PET-OMat-S (machine-learned potential) predicts that orthorhombic NbRu2NiAl2 (Amm2, no. 38) (remark: without LO-TO splitting) has a highest Γ-point phonon frequency of 352 1/cm. SevenNet-l3i5 (machine-learned potential) gives tetragonal ZrNiCuSi2 (I-4m2, no. 119) (remark: without LO-TO splitting) a highest Γ-point phonon frequency of 496 1/cm. PET-OMat-S (machine-learned potential) predicts that hexagonal Y3PtIn5 (P-62m, no. 189) (remark: without LO-TO splitting) has a highest Γ-point phonon frequency of 163 1/cm. DFT-PBEsol predicts that rhombohedral PtPd3Bi8 (R-3, no. 148) (remark: without LO-TO splitting) has a highest Γ-point phonon frequency of 161 1/cm. PET-OMat-S (machine-learned potential) predicts that monoclinic Cs2TlAs (P2_1/m, no. 11) (remark: without LO-TO splitting) has a highest Γ-point phonon frequency of 116 1/cm. DFT-PBEsol predicts that orthorhombic Cd4HgSSe4 (Imm2, no. 44) (remark: without LO-TO splitting) has a highest Γ-point phonon frequency of 251 1/cm. PET-OMat-S (machine-learned potential) gives Nb4VMn5 (P4/mmm) (remark: without LO-TO splitting) a highest Γ-point phonon frequency of 328 1/cm. DFT-PBEsol predicts that Fe4IrAl5 (P4/mmm) (remark: without LO-TO splitting) has a highest Γ-point phonon frequency of 399 1/cm. PET-OMat-S (machine-learned potential) predicts that Sc2Fe2CSn2 (C2/m) (remark: without LO-TO splitting) has a highest Γ-point phonon frequency of 734 1/cm. SevenNet-0 (machine-learned potential) predicts that Co5Cu2 (Immm) (remark: without LO-TO splitting) has a highest Γ-point phonon frequency of 227 1/cm. SevenNet-0 (machine-learned potential) gives tetragonal LaTeSe2O (P4/nmm, no. 129) (remark: without LO-TO splitting) a highest Γ-point phonon frequency of 411 1/cm. PET-OMAD-S (machine-learned potential) gives rhombohedral Na3LuCl6 (R-3, no. 148) (remark: without LO-TO splitting) a highest Γ-point phonon frequency of 254 1/cm.